DFT results

Within optB86b-vdW, ScVPSb (P63mc) (remark: doubtful) is found to have a density of states within about 0.2 eV of the Fermi energy of 0.341 states/eV per atom.

Within PBEsol, TaSF₂ (P4/mmm, no. 123) ((001) in-plane biaxial strain of +2%, no out-of-plane cell relaxation) is found to have a density of states within about 0.2 eV of the Fermi energy of 0.487 states/eV per atom, an average Fermi velocity of 4.847 10⁵ m/s and a half-trace of the in-plane stress tensor (compression negative) of 5.171 GPa.

copper zinc arsenide (CuZnAs) (F-43m, no. 216) (-1% (001) biaxial strain) was studied in PBEsol, where its density of states within about 0.2 eV of the Fermi energy equals 0.118 states/eV per atom, its E_strain equals 0.583 meV per atom and its half-trace of the in-plane stress tensor (compression negative) equals -0.506 GPa.

Zr3Te2S (R32) was studied in PET-OMat-S (machine-learned potential), where its cell volume per atom equals 22.3 Å3/atom.

Within PBEsol, the Fe-Pt-Ni compound Fe₂Pt₃Ni₃ (P4mm, no. 99) (+2% (001) biaxial strain) is found to have a strain along the (001) plane normal of -2.637 %.

Within PBE+D3(BJ), Se (P3₁21, no. 152) (-2.4% (0001) biaxial strain) is found to have an E_strain of 3.241 meV per atom and a half-trace of the in-plane stress tensor (compression negative) of -0.883 GPa.

Within revPBE, the Pd-Cu-Sn compound Pd₃Cu₃Sn₂ (R-3m, no. 166) is found to have a density of states within about 0.2 eV of the Fermi energy of 0.308 states/eV per atom.

the Ru-Co-Cu compound Ru₂Co₃Cu₅ (P-6m2, no. 187) was studied in PET-OMat-S (machine-learned potential), where its ΔH_f equals 0.10 eV per atom.

Y3AlN4 (P-43m) was studied in PET-MAD-S 1.6 (machine-learned potential), where its ΔH_f equals -1.55 eV per atom.

Within PBE, filled skutterudite LaCo₄P₁₂ is found to have a cell volume per atom of 14.1 Å3/atom.

Within PBEsol, Sn2PbSi5 (Cmm2) is found to have a density of states within about 0.2 eV of the Fermi energy of 0.092 states/eV per atom.

Within HSE06@PBE, B₄N₃P (Imm2, no. 44) is found to have a calculated bandgap energy of 1.39 eV.

the Mo-Ag compound MoAg (Cmmm, no. 65) (uniaxial [100] strain of -1.5%) was studied in PBEsol, where its density of states within about 0.2 eV of the Fermi energy equals 0.664 states/eV per atom and its average Fermi velocity equals 5.646 10⁵ m/s.

Zn₄STe₂Se (Pmm2, no. 25) was studied in LDA, where its harmonic average of the effective mass of holes over crystal directions equals 0.207 m_0.

Within HSE06@PBE, indium gallium aluminum nitride (InGaAl₂N₄) (Pm, no. 6) (-1.2% (010) biaxial strain) is found to have a calculated bandgap energy of 3.05 eV.

WC-type MoN (P-6m2) was studied in r²SCAN+rVV10 (remark: doubtful: it includes the strain energy of another functional's geometry), where its total-energy difference E − E_P63mc equals 95.17 meV per atom.